h-BN (P63/mmc), Al on B's site next to O on N's site, at the measured lattice, charge +1 | r²SCAN | q_Bader(B) averaged over 2 atoms 2.0 Å from the defect center 2.25 e | q_Bader(N) averaged over 2 atoms 2.1 Å from the defect center -2.25 e | net atomic charge from Bader analysis for one N atom 2.5 Å from the center of the defect -2.30 e | q_Bader(N) averaged over 2 atoms 2.6 Å from the defect center -2.22 e | q_Bader(B) averaged over 2 atoms 2.7 Å from the defect center 2.22 e | q_Bader(N) averaged over 2 atoms 3.2 Å from the defect center -2.22 e
Ti5Si3 (P63/mcm), diffusion of interstitial boron, rate-limiting transition state for 3D diffusion, B with 2 Si and 4 Ti neighbors | r²SCAN | QTAIM atomic charge q(B) -1.66 e | QTAIM atomic basin volume of B 14.4 Å³